Computed values

| Crystal | Symmetry | Case | Theory | Remark | Result |
|---|---|---|---|---|---|
| TiMn2Rh | P4/mmm | - | r2SCAN meta-GGA | the magnetic order is undecided | net spin moment 0.57 μB per atom |
| CaSc2Si2 | P4/mbm | - | r2SCAN meta-GGA | - | enthalpy of formation -0.65 eV atom⁻¹ |
| La3ScGe3 | Cc | - | r2SCAN meta-GGA | - | enthalpy of formation -0.91 eV atom⁻¹ |
| Li8O(SO4)3 | Fm-3c | - | r2SCAN meta-GGA | - | G-modulus 18 GPa; Young's modulus 47 GPa |
| Ti2SnRu3O12 | I4_1md | - | HSE06 hybrid DFT | - | HSE06-calculated average altermagnetic (AM) splitting of opposite-spin bands 0.103 eV |
| MgZnMo2N4 | R3m | - | HSE06 hybrid DFT | - | calculated minimum direct band gap 1.32 eV |
| ScSbF6 | P2_1 | - | r2SCAN+rVV10 | - | calculated density 4.56 g cm⁻³; formation energy ΔEcp relative to the most competing phases 55 meV per atom; cohesive energy per atom 4.88 eV atom⁻¹ |
| MnInSi | P2_1 | - | PET-OMat, harmonic, on a structure that the potential relaxed and DFT didn't | - | minimum optical mode frequency at Γ from a machine-learning force field (MLFF, imaginary modes negative) 2 cm-1; MLIP highest zone-center phonon frequency without the non-analytical correction 460 cm-1; lowest phonon frequency at cell-doubling wavevectors from a machine-learning potential (negative if imaginary) -21 cm-1; wavenumber of the largest imaginary mode from a machine-learned force field (written as negative, 0 if absent) -21 cm-1; highest phonon frequency from a machine-learned interatomic potential 461 cm-1 |
| Sb (elemental antimony) | Cmce | start: HSE06 | G0W0 from HSE06 with spin-orbit coupling | - | energy margin of the class assignment at the G0W0 level 0.15 eV; signed inversion gap at the G0W0 level (negative when bands are inverted) -0.15 eV; persistent inversion energy in the single-shot GW approximation -0.15 eV |
| Fe3CrC2O4F12 | Cm | - | r2SCAN+rVV10 | - | net spin moment 0.09 μB per atom |
| Ir2VO7 | P2_1/c | - | r2SCAN+rVV10 | the magnetic order is undecided | maximum local moment m_max 0.12 μ_B; Js 0.04 T; absolute DOS spin polarization at EF 3 %; energy of the lowest non-ferromagnetic order relative to the ferromagnetic state 2 meV per magnetic atom |
| Cu8Si | F-43m | - | r2SCAN meta-GGA | - | G-modulus 59 GPa; Young's modulus 157 GPa |